DFT results

Crystal  Space group  System  Theory  Remark  Result
TiTeSe2S2  P-1, No. 2  +3.6% biaxial strain in the (100) plane  rVV10  without LO-TO splitting  highest Γ-point phonon frequency 284 cm^-1
B2 AlCo  Pm-3m, No. 221  -  hybrid DFT (HSE06)  doubtful  mean atomic volume 11.1 Å³ per atom
Cu2Sb  P6_3/mmc, No. 194  -  DFT (PBEsol)  -  density of states N(E) averaged over approximately EF ± 0.2 eV 0.342 states/eV per atom; direction-averaged Drude plasma frequency 7.584 eV; Drude ħω_p (ab-plane component) 7.545 eV; unscreened plasma frequency along c 7.662 eV; mean ρ0 × λ over crystal directions 8.915 10⁻¹⁶ Ω m²; basal-plane resistivity scaling figure of merit (ρ0λ) 8.969 10⁻¹⁶ Ω m²
ordered Ta0.25Nb0.75As0.25Sb0.75  Pmm2, No. 25  -  DFT (r2SCAN)  -  density of states N(E) averaged over approximately EF ± 0.2 eV 0.224 states/eV per atom
ordered MgLaAuSi1.5Ge0.5  C2, No. 5  -  PET-MAD-S 1.6 (machine-learned potential)  without LO-TO splitting  highest Γ-point phonon frequency 377 cm^-1
HfPdNiCu  Pmmm  -  hybrid DFT (HSE06)  -  density of states N(E) averaged over approximately EF ± 0.2 eV 0.452 states/eV per atom; average Fermi velocity 4.630 10⁵ m/s
Ga5Al2P3Sb4  R3m, No. 160  +3% biaxial strain in the (0001) plane  HSE12s+SOC  -  calculated band gap 0.00 eV
BaYAg4  C2/m, No. 12  -  SG4  -  mean atomic volume 24.5 Å³ per atom